Computed values

TlYIn2Br6 in R3
functional: r2SCAN+rVV10
ab-plane effective electron mass: 1.7 m0
electron effective mass me* along the c direction: 0.85 m0

NaCd2AlF8 in Cmmm
functional: DFT (r2SCAN)
electron effective mass me* along the c direction: 0.52 m0
electron effective mass along [100]: 0.55 m0
electron effective mass along the b axis: 0.61 m0

C16H22O14P4Pr2 in P-1
functional: r2SCAN+rVV10
electron effective mass at 8° from the b axis: 0.92 m0
electron effective mass m* along a direction tilted 11° from the reciprocal axis a*: 1.8 m0

NiAl2O4 in Imma
functional: r2SCAN+U
electron effective mass along [100]: 1.8 m0
electron effective mass along the b axis: 1.9 m0
electron effective mass me* along the c direction: 24 m0

barite-type CaSO4
functional: DFT (r2SCAN)
electron effective mass along the b axis: 0.64 m0
electron effective mass along [100]: 0.82 m0
electron effective mass me* along the c direction: 1.1 m0

MgZr(PO4)2·4H2O in P-1
functional: DFT (r2SCAN)
electron effective mass along a direction 18° from [1−10]: 1.3 m0
electron effective mass along a direction 13° from [110]: 1.6 m0

InSb2S4F in C2/m
functional: r2SCAN+rVV10
electron effective mass me* at 4° from c: 0.30 m0
electron effective mass along the b axis: 0.36 m0
electron effective mass m* along a direction tilted 4° from the reciprocal axis a*: 0.75 m0

ordered Sr0.75Ca0.25I2 in R-3m
functional: r2SCAN+rVV10
ab-plane effective electron mass: 0.59 m0
electron effective mass me* along the c direction: 0.90 m0

Mg3CrN4 in Pmn21
functional: DFT (r2SCAN)
electron effective mass along [100]: 2.3 m0
electron effective mass me* along the c direction: 2.3 m0
electron effective mass along the b axis: 13 m0

Rb2SbO(OH)5 in P-1
functional: DFT (r2SCAN)
electron effective mass at 13° from the normal to the ab plane: 0.45 m0
electron effective mass at 20° from the b axis: 0.50 m0
electron effective mass along a direction 13° from [100]: 0.51 m0

Cs2PmTbO4 in P2/m
functional: DFT (r2SCAN)
electron effective mass along a direction 10° from [100]: 0.38 m0
electron effective mass along the b axis: 0.56 m0
electron effective mass at 10° from the normal to the ab plane: 0.77 m0

KCN7 in P21/c
functional: DFT (r2SCAN)
electron effective mass along the b axis: 2.9 m0
electron effective mass me* at 2° from c: 14 m0

BaCaCdBr6 in P-31c
functional: r2SCAN+rVV10
ab-plane effective electron mass: 0.53 m0
electron effective mass me* along the c direction: 0.67 m0

Rb2GeAs2Se6 in P-3
functional: r2SCAN+rVV10
ab-plane effective electron mass: 0.69 m0
electron effective mass me* along the c direction: 1.0 m0

Ba2MgS2Br2 in I4/mmm
functional: r2SCAN+rVV10
ab-plane effective electron mass: 1.1 m0
electron effective mass me* along the c direction: 0.48 m0

AgCdInSe3 in Cm
functional: r2SCAN+rVV10
electron effective mass along the b axis: 0.055 m0
electron effective mass me* at 19° from c: 0.082 m0
electron effective mass m* along a direction tilted 19° from the reciprocal axis a*: 0.085 m0